[r²SCAN] amorphous InGaZnO4, In atom (bonded to 4 O; to 5 O without the defect; 3.29 Å from the defect) at interstitial H (charge -1; as H on metal; nearest metals Zn at 1.6 Å, Zn at 1.7 Å, In at 3.2 Å, In at 3.2 Å and Ga at 3.3 Å) (remark: such values missed their lab check, which had only other elements; a learned potential made the glass; usually not the lowest form at this charge): indium-115 quadrupolar coupling C_Q = 115 MHz, η (EFG) = 0.17